ScHf3N4 (space group Pm-3m), dilute Cl solute by PBEsol → ΔH_sol(Cl on N site) 0.93 eV, N-site substitutional solution enthalpy of Cl at solute saturation 3.57 eV, misfit volume of substitutional chlorine on the nitrogen sublattice 10.2 Å^3